DFT results

| formula | space group | theory | wave-like tunneling fraction of the lattice thermal conductivity at 300 K from the Boltzmann transport equation with r2SCAN [%] | r2SCAN Boltzmann-transport lattice thermal conductivity anisotropy (highest/lowest direction) at 300 K | lattice thermal conductivity along the least conductive direction at 300 K (BTE, r2SCAN) [W/(m K)] | mean relative phonon linewidth at 300 K (BTE, r2SCAN) [%] | Tr(κL)/3 (r2SCAN, T = 300 K) [W/(m K)] |
|---|---|---|---|---|---|---|---|
| tetragonal MgGa2SnN4 | No. 121 | Boltzmann equation in r²SCAN | 0.22 | 1.04 | 67.44 | 0.41 | 68.2 |